crystal; case; theory; remark; cumulative average reaction energy up to this coverage, starting from zero [eV]
bare GaN(10-10) following fluorine adsorption, 2.0 × 10¹⁴ cm⁻² F added; reaction HF(g) → F(surface) + 1/2 H2(g), 0.99 nm² cell; HSE06//r²SCAN+rVV10; not checked against measurements; -0.09